First-principles data

[DFT (PBEsol)] yttrium scandium indium nitride (YSc₄InN₆) [Cm, #8], under +2.4% shear between [010] and [001]: lowest optical-branch frequency at the BZ center (negative for an imaginary mode) = 117.8 cm^-1
[rSCAN] rutile TaO2 [P42/mnm]: density of states within about 0.2 eV of the Fermi energy = 0.373 states/eV per atom
[DFT (PBE)] K3Cu3As2 [R-3m] (remark: doubtful): mh* (harmonic average over directions) = 1.057 mₑ
[DFT (LDA)] ScAl3N4 [Cm]: volume = 11.0 Å^3/atom